Simulation summary

m-HfO<sub>2</sub>, Sn-N pair (Sn<sub>Hf</sub>–N<sub>i</sub>), C1-symmetric defect with net charge +2 / r2SCAN meta-GGA / average distance between the defect N atom and 2 neighboring O atoms: 1.368 Å / net spin magnetic moment: 1 Bohr magnetons
ordered Hf<sub>0.5</sub>Zr<sub>0.5</sub>O<sub>2</sub> in Pc, No. 7, Ga-N pair (Ga<sub>Hf</sub>–N<sub>O</sub>), polar o-phase, alternating Hf/Zr (001) layers, q = +2, 4-coordinate O site, defect point group C1 / RPBE at r2SCAN's lattice / average distance between the defect N atom and 2 neighboring O atoms: 1.459 Å
InGaZnO4 in P2/m, interstitial N, Ga and Zn ordered in rows, charge +3, C1 symmetry / RPBE at r2SCAN's lattice (remark: further local modes may be missing) / average distance between the defect N atom and 2 neighboring O atoms: 1.279 Å
monoclinic ZrO<sub>2</sub> in P2<sub>1</sub>/c, No. 14, N-Si pair (N<sub>O</sub>–Si<sub>Zr</sub>), defect charge +3, O site with CN = 3, C1 point symmetry / RPBE at r2SCAN's lattice / average distance between the defect N atom and 2 neighboring O atoms: 1.439 Å / average distance between the defect Si atom and 3 neighboring O atoms: 1.754 Å
cubic Sc2O3 in Ia-3, N on O's site next to a vacancy of Sc, charge +2, C1 symmetry / PBEsol at r2SCAN's lattice / average distance between the defect N atom and 2 neighboring O atoms: 1.266 Å